Simulation summary

crystal, space group, case, theory, remark, result
layered hexagonal (held flat) GaN with Sc on 8.33% of the cation sites, -, "clamped to the wurtzite phase's (0001) plane at +2% biaxial strain, one quasi-random Ga44Sc4N48 cell", HSE06 on r2SCAN+rVV10 geometries, not checked against measurements, energy relative to the wurtzite film 421.5 meV per formula unit
isolated neutral Cl–Cr diatomic system, -, "lowest-energy electronic solution found, vs. two non-interacting atoms", scalar-relativistic CCSD(T), not checked against measurements, interaction energy ΔE_int at 1.1 Å 44.29 eV; interaction energy ΔE_int at 1.2 Å 28.63 eV; interaction energy ΔE_int at 1.3 Å 17.93 eV; interaction energy ΔE_int at 1.4 Å 10.70 eV; interaction energy ΔE_int at 1.5 Å 5.522 eV; interaction energy ΔE_int at 1.6 Å 1.951 eV
clean TiN(100), -, "reaction Ru(EtCp)(dmpd) → Ru(EtCp)* + dmpd* (Ru(EtCp)(dmpd) = (2,4-dimethylpentadienyl)(ethylcyclopentadienyl)ruthenium) at a full inhibitor layer of acetylacetone (enol) (bound by Hacac → C5H7O2* + ½ H2; 3.4 per nm²), less one molecule per cell,, 1.78 nm² periodic slab model", optB88-vdW//r2SCAN+rVV10, "not checked against measurements; from a constrained structure, not a true saddle", "ΔE‡ relative to the separated reactants 4.29 eV; change in transition-state energy on inhibition, inhibited minus uninhibited, most favourable site on each surface 4.30 eV"
HfZrO4, Pc, "Si on Hf's site next to interstitial O, polar orthorhombic phase, Hf and Zr in alternate (001) planes, charge 0", DFT-r2SCAN, -, Bader charge of one O atom 0.9 Å from the defect center -0.80 e; Bader charge of one O atom 1.9 Å from the defect center -0.72 e; Bader charge of one O atom 2.0 Å from the defect center -1.42 e; mean QTAIM charge q(O) of 2 atoms 2.1 Å from the centre of the defect -1.43 e; Bader charge of one O atom 2.2 Å from the defect center -1.45 e; Bader charge of one O atom 2.6 Å from the defect center -1.24 e
amorphous InGaZnO_x (In/Ga/Zn molar ratio 2/1/1), -, "O atom (bonded to 2 In, 1 Ga and 1 Zn; 2.52 Å from the defect) at an O vacancy holding one H (charge -1; as H on metal; the missing O was bonded to 2 In and 2 Zn; nearest metals Zn at 1.5 Å, Zn at 2.1 Å, In at 2.5 Å, In at 2.5 Å and In at 2.9 Å)", LAK on r2SCAN geometries, "such values missed their lab check; a learned potential made the glass; it may ionize in a larger cell; metals trap two of the electrons, and in HSE06 such forms are almost never as stable as charge +1; includes a lasting rearrangement of the glass", ¹⁷O quadrupole coupling C_Q (eQV_zz/h) -2.78 MHz
nickel monosilicide, Pnma, "vacancy-mediated Ru diffusion, replacing nickel, paired with a nickel vacancy, b the shortest and c the longest axis", DFT-r2SCAN, -, Bader atomic charge of ruthenium in the transition-state configuration -1.09 e; μ(Ru) at the transition state 0.0 μ_B; saddle-point relaxation volume 2.8 Å3; shortest Ru–Si separation in the transition-state geometry 2.27 Å; shortest Ru–Ni separation in the transition-state geometry 2.68 Å
reaction Co(CH3CH(CH2)CH3)(tmeda)Cl* → Co(tmeda)Cl* + CH3CH(CH2)CH3* on Al/Co-terminated CoAl(110), -, tmeda: tetramethylethylenediamine, rev-vdW-DF2, "the barrier may be far too high, as the path may not begin at the reactant's lowest pose", "Co-C separation at the saddle point for the dissociating bond 2.94 Å; absolute value of the transition-state imaginary frequency, frozen slab 104 cm^-1; net Bader charge of the adsorbate at the transition state -0.99 e; zero-point energy correction to the forward activation energy 0.03 eV"
O at an interstitial site in amorphous Ga-Zn oxide (Ga:Zn = 1:1 at. ratio), -, "at a site where it rests at charge 0 as a peroxide ion, with O bonded to Zn at 2.10 Å, Ga at 2.25 Å, Ga at 2.27 Å, Zn at 2.34 Å, and O bonded to Zn at 1.98 Å, Zn at 2.06 Å, Zn at 2.06 Å", DFT-HSE06, "a learned potential made the glass; not checked against measurements, and a related check on crystals missed; one site in one model", (0/2−) defect level above the top of the valence band 1.46 eV
clean Ag(111), -, "ordered monolayer of the phosphonic acid C10H6F17O3P (R-PO(OH)2 → RPO3H* + ½ H2, R = 1H,1H,2H,2H-perfluorodecyl), packing density 2.32 molecules/nm², 1 per supercell", r2SCAN+rVV10 on rev-vdW-DF2 geometries, this kind of calculation missed its lab check; such changes were mostly too negative, work function shift relative to the uncoated surface 0.82 eV
α-cristobalite SiO2(101) terminated by 4.9 non-geminal single silanol groups per nm², -, "reaction O-Mo(NMe2)3* + H2O → O-Mo(NMe2)2(OH)* + HNMe2 (co-reactant's ligand exchange; following O-H* + Mo(NMe2)4 → O-Mo(NMe2)3* + HNMe2; the grafted Mo is bonded to one O of the surface), 1.63 nm² simulation cell", ωB97M-V//r2SCAN+rVV10, not checked against measurements; a structure isn't fully relaxed, "energy of the separated products relative to the separated reactants, at the best site found -0.39 eV; E(adsorbed products) − E(separated reactants), before desorption -0.78 eV; E_des of the gaseous product 0.95 eV"
reaction SiBr* → Br* + Si* on Si-terminated TiSi(210) (axes b < c < a), -, -, r2SCAN+rVV10//rev-vdW-DF2, the same calculation in rev-vdW-DF2 missed its lab check, activation energy from the adsorbed reactant 0.09 eV
oxygen vacancy near the a-SiO2/a-InGaZnO4 interface, -, "1.6 Å into the amorphous SiO2 from interface 1, total charge +1, reaction: H in the O vacancy → the vacancy + H on a nearby anion", r2SCAN + transition-state theory with a kT/h prefactor, one path at one site in one model; may include a change elsewhere in the stack; not checked against measurements, "log10 of the ZPE-corrected forward rate constant in s⁻¹ at 125 °C -12.1; log10 of the ZPE-corrected forward rate constant in s⁻¹ at 400 °C -1.6; log10 of the reverse-reaction rate per second with zero-point vibrational energy correction, 125 °C -13.1; log10 of the reverse-reaction rate per second with zero-point vibrational energy correction, 400 °C -2.2"
gaseous SiMe3I, -, -, PBE0-D3(BJ), -, "electric dipole moment 2.59 D; HOMO eigenvalue -7.27 eV; calculated frontier orbital energy gap 6.91 eV; zero-point vibrational energy (ZPVE) 293.5 kJ mol⁻¹; entropy at 298 K and standard pressure 381 J/(mol K); strongest infrared absorption peak, harmonic wavenumber 860 cm^-1"
"As dangling bond (back-bonds to one As, one Ga and one In) near Al2O3 on In0.5Ga0.5As(001) with an As-terminated surface", -, "1.4 Å into the In0.5Ga0.5As from interface 2, the lower As-terminated (001) face of In0.5Ga0.5As against Al2O3, total charge 0, reaction: among the atoms of As• + H2O, a step that breaks O-H and forms As-H", RPBE, one path at one site in one model; the reactants have a lower arrangement; not checked against measurements, energy of reaction (final minus initial state) -0.09 eV
gas-phase dissociation GaCl2(dmp) → GaCl(dmp) + Cl, -, dmp: 3-dimethylaminopropyl, r2SCAN-D4//ωB97X-D3(BJ), not checked against measurements, "bond strength (BDE, 0 K) 4.61 eV"
Ti(CH3)Br3* + H* → TiBr3* + CH4* over the Al-terminated γ-TiAl (110) surface, -, -, optB88-vdW//rev-vdW-DF2, this method puts whole depositions too far uphill, ΔE_rxn (species adsorbed separately) 0.19 eV
P substituting for Co at the Σ11 (113)[1-10] symmetric tilt grain boundary in fluorite CoSi2, -, solute coverage of 2.13 nm⁻², DFT-r2SCAN, -, "min. P-Si interatomic distance, d_min 2.21 Å; min. P-Co interatomic distance, d_min 2.29 Å; expansion normal to the boundary relative to the clean boundary 0.20 Å"
rhombohedral perovskite lanthanum aluminum oxide, -, "O monovacancy (V_O), defect charge of +2", DFT-r2SCAN, -, mean QTAIM charge q(Al) of 2 atoms 2.1 Å from the centre of the defect 2.48 e; mean QTAIM charge q(O) of 4 atoms 2.5 Å from the centre of the defect -1.57 e; mean QTAIM charge q(O) of 4 atoms 2.6 Å from the centre of the defect -1.56 e; Bader charge of one La atom 2.6 Å from the defect center 2.15 e; mean QTAIM charge q(La) of 2 atoms 2.8 Å from the centre of the defect 2.15 e; Bader charge of one La atom 2.9 Å from the defect center 2.15 e
palladium, Fm-3m, "under (111)[1-10] shear, all other stress components relaxed", DFT-r2SCAN, "a lower, probably false magnetic state was set aside", "d(Pd–Pd) (most elongated Pd–Pd bond, shear strain γ = 10.5%) 2.901 Å; d(Pd–Pd) (most elongated Pd–Pd bond, shear strain γ = 14%) 2.954 Å; d(Pd–Pd) (most elongated Pd–Pd bond, shear strain γ = 15.8%) 2.982 Å; d(Pd–Pd) (most elongated Pd–Pd bond, shear strain γ = 16.6%) 2.995 Å; d(Pd–Pd) (most elongated Pd–Pd bond, shear strain γ = 17.5%) 3.010 Å; d(Pd–Pd) (most elongated Pd–Pd bond, shear strain γ = 19.2%) 3.040 Å"
amorphous In-Zn oxide (In:Zn = 1:1), -, "O atom (bonded to 4 In at 2.17 to 2.32 Å), defect-free, quenched sample 2", r2SCAN with semicore states, such values missed their lab check; a learned potential made the glass, ¹⁷O quadrupole coupling C_Q (eQV_zz/h) -0.74 MHz
CH3CH2CH2CH2 on Ru(0001), -, -, rev-vdW-DF2, this method missed its lab check, formation energy with CH4(g) and H2(g) as reference states 1.80 eV
aqueous oxidation of the Si-Si bond of SiH3-SiH3 (a cluster model of silicon) by peracetic acid with HF, -, "one-step oxidation mechanism, with 3 additional explicit waters, etchant as a preformed complex at 1 M", PBE0-D3(BJ)/SMD//B3LYP-D4, this method missed its lab check, "reactant-complex free energy at 25 °C, referenced to the free reactants 23.4 kJ mol⁻¹; Gibbs energy of the transition state relative to the separated reactants (2 Si-O bonds form, Si-Si breaks, O-O breaks and 4 H transfers, 25 °C) 105.6 kJ/mol; G_rel of the product complex (25 °C, reference: infinitely separated reactants) -457.8 kJ mol⁻¹"
aqueous cleavage of the Si-O bond of Si(OH)F2-OSiH3 (a cluster model of SiO2) by water (helped by NH4⁺), -, "3 extra explicit H2O, [etchant] = 1 M, associative pathway", r2SCAN-D4/SMD//B3LYP-D4, this method missed its lab check; the change with temperature is unreliable, lg(k/s⁻¹) per bond from Eyring theory at 80 °C and c(etchant) = 1 mol/L 4.6
an isolated pair of neutral Al and Pb atoms, -, "lowest electronic state found, relative to the separate atoms", scalar-relativistic Hartree-Fock, "not checked against measurements; lacks spin-orbit coupling, which matters here", interaction energy ΔE_int at 1 Å 138.0 eV; interaction energy ΔE_int at 1.1 Å 89.51 eV; interaction energy ΔE_int at 1.2 Å 59.44 eV; interaction energy ΔE_int at 1.3 Å 40.27 eV; interaction energy ΔE_int at 1.4 Å 27.68 eV; interaction energy ΔE_int at 1.5 Å 19.16 eV